Calculated properties

Crystal; System; Method; Remark; Result
clean Ir(111); ordered monolayer of the carboxylic acid C12H24O2 (R-COOH → RCOO* + ½ H2, R = undecyl), Γ = 3.93 molecules nm⁻², 1/cell; rev-vdW-DF2; "this kind of calculation missed its lab check; such changes were mostly too negative"; ΔΦ -1.89 eV
clean W(110); ordered monolayer of the carboxylic acid C19H38O2 (R-COOH → RCOO* + ½ H2, R = octadecyl), Γ = 4.72 molecules nm⁻², 1/cell; optB88-vdW on rev-vdW-DF2 geometries; "this kind of calculation missed its lab check; such changes were mostly too negative; noisy by about 0.05 eV; a carboxylate has bent over, and binds through its carbon too"; ΔΦ -1.09 eV
bare tetragonal SrTiO3(001), SrO-ended; ordered monolayer of the carboxylic acid C7H6O2 (R-COOH → RCOO* + H*, R = phenyl, H* on a surface anion), 3.3 molecules per nm², 1 per cell; optB88-vdW on rev-vdW-DF2 geometries; "this kind of calculation missed its lab check; such changes were mostly too negative"; change in work function after coating, taken as the vacuum-level step with band bending neglected 1.34 eV
clean monoclinic ZrO2(001); ordered monolayer of the amine C10H6F17N (R-NH2 → RNH2*, R = 1H,1H,2H,2H-perfluorodecyl), Γ = 3.73 molecules nm⁻², 1/cell; BEEF-vdW on rev-vdW-DF2 geometries; "this kind of calculation missed its lab check; such changes were mostly too negative; the surface may rebuild to a lower form"; change in work function after coating, taken as the vacuum-level step with band bending neglected -1.37 eV
clean rutile TiO2(110) slab; ordered monolayer of the thiol C6H6S (R-SH → RS* + H*, R = phenyl, H* on a surface anion), Γ = 2.61 molecules nm⁻², 1/cell; r2SCAN+rVV10 on rev-vdW-DF2 geometries; "this kind of calculation missed its lab check; sensitive to the slab's thickness; such changes were mostly too negative"; change in work function after coating, taken as the vacuum-level step with band bending neglected -0.48 eV
uncoated beta-Mo2N(001); ordered monolayer of the thiol C18H38S (R-SH → RS* + ½ H2, R = octadecyl), Γ = 5.54 molecules nm⁻², 1/cell; BEEF-vdW on rev-vdW-DF2 geometries; "this kind of calculation missed its lab check; r2SCAN+rVV10's magnetism here may be an artefact; such changes were mostly too negative"; ΔΦ -0.52 eV
hydroxylated α-Al2O3(1-102) with 4.1 terminal and 4.1 bridging OH per nm²; ordered monolayer of the aminosilane C8H21NSi (O-H* + R-SiMe2(NMe2) → O-SiMe2R* + HNMe2, R = butyl), Γ = 2.05 molecules nm⁻², 1/cell; r2SCAN+rVV10 on rev-vdW-DF2 geometries; "this kind of calculation missed its lab check; such changes were mostly too negative"; change in work function after coating, taken as the vacuum-level step with band bending neglected 0.21 eV
clean rutile SnO2(110) slab; ordered monolayer of C6H6O (R-OH → RO* + H*, R = phenyl, H* on a surface anion), Γ = 4.66 molecules nm⁻², 2/cell; rev-vdW-DF2; "this kind of calculation missed its lab check; sensitive to the slab's thickness; such changes were mostly too negative; may be far off, as the layer closes the slab's gap"; change in work function after coating, taken as the vacuum-level step with band bending neglected -2.54 eV
bare RuAl(110); ordered monolayer of the carboxylic acid C7HF5O2 (R-COOH → RCOO* + ½ H2, R = pentafluorophenyl), 3.19 molecules per nm², 2 per cell; r2SCAN+rVV10 on rev-vdW-DF2 geometries; "this kind of calculation missed its lab check; r2SCAN+rVV10's magnetism here may be an artefact; such changes were mostly too negative"; ΔΦ 0.19 eV
clean Ag(111); ordered monolayer of the phosphonic acid C6H7O3P (R-PO(OH)2 → RPO3H* + ½ H2, R = phenyl), Γ = 4.63 molecules nm⁻², 2/cell; optB88-vdW on rev-vdW-DF2 geometries; "this kind of calculation missed its lab check; such changes were mostly too negative; noisy by about 0.05 eV"; ΔΦ -0.78 eV
bare Au(111); ordered monolayer of the amine C4H11N (R-NH2 → RNH2*, R = butyl), 4.58 molecules per nm², 1 per cell; rev-vdW-DF2; "this kind of calculation missed its lab check; such changes were mostly too negative; without the herringbone reconstruction"; ΔΦ -2.71 eV
clean Re(0001); ordered monolayer of the thiol C4H10S (R-SH → RS* + ½ H2, R = butyl), Γ = 3.81 molecules nm⁻², 1/cell; rev-vdW-DF2; "this kind of calculation missed its lab check; such changes were mostly too negative"; ΔΦ -2.13 eV
clean Ru(0001); ordered monolayer of the phosphonic acid C6H6F9O3P (R-PO(OH)2 → RPO3H* + ½ H2, R = 1H,1H,2H,2H-perfluorohexyl), Γ = 2.65 molecules nm⁻², 1/cell; r2SCAN+rVV10 on rev-vdW-DF2 geometries; "this kind of calculation missed its lab check; such changes were mostly too negative"; ΔΦ -1.39 eV
clean Nb(110); ordered monolayer of the amine C12H27N (R-NH2 → RNH2*, R = dodecyl), Γ = 3.72 molecules nm⁻², 2/cell; optB88-vdW on rev-vdW-DF2 geometries; "this kind of calculation missed its lab check; such changes were mostly too negative; noisy by about 0.05 eV"; ΔΦ -2.33 eV
bare Ta(110); ordered monolayer of the sulfonic acid C12H26O3S (R-SO3H → RSO3* + ½ H2, R = dodecyl), 4.35 molecules per nm², 1 per cell; optB88-vdW on rev-vdW-DF2 geometries; "this kind of calculation missed its lab check; such changes were mostly too negative; noisy by about 0.05 eV; its size may be too small, as electrons can leak through the layer"; ΔΦ -3.42 eV
bare TiC(100); ordered monolayer of the thiol C6H6S (R-SH → RS* + ½ H2, R = phenyl), 3.06 molecules per nm², 2 per cell; r2SCAN+rVV10 on rev-vdW-DF2 geometries; "this kind of calculation missed its lab check; such changes were mostly too negative"; ΔΦ -1.51 eV
α-SiO2(0001) (quartz) bearing 9.7 geminal Si-OH groups per nm²; ordered monolayer of the aminosilane C10H12F5NSi (O-H* + R-SiMe2(NMe2) → O-SiMe2R* + HNMe2, R = pentafluorophenyl), Γ = 3.25 molecules nm⁻², 2/cell; rev-vdW-DF2; "this kind of calculation missed its lab check; such changes were mostly too negative; includes a rearrangement of the surface"; change in work function after coating, taken as the vacuum-level step with band bending neglected 0.08 eV
bare (10-10)-oriented AlN surface; ordered monolayer of the phosphonic acid C12H24F3O3P (R-PO(OH)2 → RPO3H* + H*, R = 12,12,12-trifluorododecyl, H* on a surface anion), Γ = 4.32 molecules nm⁻², 2/cell; r2SCAN+rVV10 on rev-vdW-DF2 geometries; "this kind of calculation missed its lab check; such changes were mostly too negative; protons moved, so the layer isn't quite the equation's product; the molecules pull a cation off the surface, and may etch it"; change in work function after coating, taken as the vacuum-level step with band bending neglected 0.68 eV
bare hexagonal La2O3(0001); ordered monolayer of the sulfonic acid C6H6O3S (R-SO3H → RSO3* + H*, R = phenyl, H* on a surface anion), 3.74 molecules per nm², 2 per cell; rev-vdW-DF2; "this kind of calculation missed its lab check; such changes were mostly too negative; includes a rearrangement of the surface"; change in work function after coating, taken as the vacuum-level step with band bending neglected -1.03 eV
clean Mo(110); ordered monolayer of the carboxylic acid C12H24O3 (R-COOH → RCOO* + ½ H2, R = 11-hydroxyundecyl), Γ = 4.77 molecules nm⁻², 1/cell; r2SCAN+rVV10 on rev-vdW-DF2 geometries; "this kind of calculation missed its lab check; such changes were mostly too negative; a carboxylate has bent over, and binds through its carbon too"; ΔΦ -0.35 eV
bare (110)-oriented RuO2 surface; ordered monolayer of the thiol C18H38S (R-SH → RS* + H*, R = octadecyl, H* on a surface anion), Γ = 3.4 molecules nm⁻², 2/cell; rev-vdW-DF2; "this kind of calculation missed its lab check; r2SCAN+rVV10's magnetism here may be an artefact; such changes were mostly too negative; without spin, though the layer may be magnetic"; ΔΦ -0.94 eV
bare Cu(110); ordered monolayer of the thiol C8H18S (R-SH → RS* + ½ H2, R = octyl), 5.58 molecules per nm², 1 per cell; BEEF-vdW on rev-vdW-DF2 geometries; "this kind of calculation missed its lab check; without the metal adatoms that real thiolates bind; such changes were mostly too negative; a thicker slab binds a little more weakly"; ΔΦ -0.52 eV
bare wurtzite ZnO(10-10); ordered monolayer of the thiol C2H6S (R-SH → RS* + H*, R = ethyl, H* on a surface anion), Γ = 4.47 molecules nm⁻², 3/cell; r2SCAN+rVV10 on rev-vdW-DF2 geometries; "this kind of calculation missed its lab check; such changes were mostly too negative"; change in work function after coating, taken as the vacuum-level step with band bending neglected -0.77 eV
bare θ-TaN(0001), ending in Ta; ordered monolayer of the thiol C12H26S (R-SH → RS* + ½ H2, R = dodecyl), Γ = 3.84 molecules nm⁻², 2/cell; r2SCAN+rVV10 on rev-vdW-DF2 geometries; "this kind of calculation missed its lab check; such changes were mostly too negative"; ΔΦ -2.00 eV
uncoated beta-Ga2O3(010); ordered monolayer of the alcohol C8H18O (R-OH → RO* + H*, R = octyl, H* on a surface anion), Γ = 1.46 molecules nm⁻², 1/cell; optB88-vdW on rev-vdW-DF2 geometries; "this kind of calculation missed its lab check; such changes were mostly too negative; includes a rearrangement of the surface"; change in work function after coating, taken as the vacuum-level step with band bending neglected -0.55 eV
clean Ni(111); ordered monolayer of the phosphonic acid C8H19O3P (R-PO(OH)2 → RPO3* + H2, R = octyl), Γ = 3.85 molecules nm⁻², 1/cell; r2SCAN+rVV10 on rev-vdW-DF2 geometries; "this kind of calculation missed its lab check; such changes were mostly too negative"; ΔΦ -0.39 eV
bare WC(0001), ending in W; ordered monolayer of the amine C18H39N (R-NH2 → RNH2*, R = octadecyl), Γ = 4.55 molecules nm⁻², 1/cell; r2SCAN+rVV10 on rev-vdW-DF2 geometries; "this kind of calculation missed its lab check; such changes were mostly too negative"; ΔΦ -2.98 eV
clean Al(111); ordered monolayer of the phosphonic acid C12H27O3P (R-PO(OH)2 → RPO3* + H2, R = dodecyl), Γ = 4.15 molecules nm⁻², 2/cell; rev-vdW-DF2; "this kind of calculation missed its lab check; such changes were mostly too negative; a thicker slab binds a little more weakly"; ΔΦ -1.11 eV
clean Co(0001); ordered monolayer of the thiol C6H5F9S (R-SH → RS* + ½ H2, R = 1H,1H,2H,2H-perfluorohexyl), Γ = 3.81 molecules nm⁻², 2/cell; rev-vdW-DF2; "this kind of calculation missed its lab check; such changes were mostly too negative"; ΔΦ 0.34 eV
clean Ti(0001); ordered monolayer of the thiol C10H5F17S (R-SH → RS* + ½ H2, R = 1H,1H,2H,2H-perfluorodecyl), Γ = 2.25 molecules nm⁻², 1/cell; optB88-vdW on rev-vdW-DF2 geometries; "this kind of calculation missed its lab check; r2SCAN+rVV10's magnetism here may be an artefact; such changes were mostly too negative; noisy by about 0.05 eV; without spin, though the layer may be magnetic"; ΔΦ -0.77 eV
hydroxylated monoclinic HfO2(001) surface carrying 7.6 bridging OH per nm²; ordered monolayer of the aminosilane C8H21NSi (O-H* + R-SiMe2(NMe2) → O-SiMe2R* + HNMe2, R = butyl), Γ = 2.53 molecules nm⁻², 2/cell; rev-vdW-DF2; "this kind of calculation missed its lab check; such changes were mostly too negative"; change in work function after coating, taken as the vacuum-level step with band bending neglected -0.31 eV
clean Pt(111); ordered monolayer of the carboxylic acid C12H22O2 (R-COOH → RCOO* + ½ H2, R = undec-10-enyl), Γ = 5 molecules nm⁻², 1/cell; rev-vdW-DF2; "this kind of calculation missed its lab check; such changes were mostly too negative"; ΔΦ -1.81 eV